DFT results

Y$_2$Si [No. 12]; r2SCAN (remark: metallic, and in good metals electrons carry most of the heat); Pugh's ductility index (B/G) 1.51; compressional wave velocity 5.15 km s⁻¹; speed of sound (transverse waves) 3.05 km s⁻¹; average sound velocity 3.38 km s⁻¹; θ$_D$ 341 K; glass limit of κ$_{lat}$ 0.72 W/(m·K)
Pt$_5$Ag [No. 65]; r2SCAN (remark: metallic, and in good metals electrons carry most of the heat); Pugh's ductility index (B/G) 3.57; compressional wave velocity 4.10 km s⁻¹; speed of sound (transverse waves) 1.85 km s⁻¹; average sound velocity 2.09 km s⁻¹; θ$_D$ 249 K; glass limit of κ$_{lat}$ 0.70 W/(m·K)
TbPtP [No. 187]; r2SCAN (remark: metallic, and in good metals electrons carry most of the heat); Pugh's ductility index (B/G) 2.60; compressional wave velocity 4.34 km s⁻¹; speed of sound (transverse waves) 2.19 km s⁻¹; average sound velocity 2.45 km s⁻¹; θ$_D$ 273 K; glass limit of κ$_{lat}$ 0.68 W/(m·K)
Sc2Te5O13 [P-1]; r²SCAN+rVV10; Pugh's ductility index (B/G) 1.42; compressional wave velocity 4.38 km s⁻¹; speed of sound (transverse waves) 2.64 km s⁻¹; average sound velocity 2.92 km s⁻¹; θ$_D$ 361 K; glass limit of κ$_{lat}$ 0.93 W/(m·K)